When Hf<sub>5</sub>Y<sub>3</sub>N<sub>9</sub> (No. 8) is calculated with r2SCAN, the volume is 13.4 Å3/atom. When PbTlZr<sub>2</sub>Hf<sub>4</sub>B<sub>10</sub> (No. 156) is calculated with r2SCAN, the net magnetization is 0.00 μB/atom.